RPBE//r2SCAN+rVV10 gives the reaction P (adatom) + Sb (top layer) → P (top layer) + Sb (adatom) (incorporation of an adatom) on clean GaSb(110) (1.58 nm² cell) (remark: not checked against measurements; includes a rearrangement of the surface) an E_inc (negative = favorable) of -0.27 eV.
RPBE//r2SCAN+rVV10 predicts that the reaction Be (adatom) + Al (top layer) → Be (top layer) + Al (adatom) (incorporation of an adatom) on clean AlAs(110) (1.36 nm² cell) (remark: not checked against measurements) has an incorporation energy (negative = favorable) of -0.94 eV.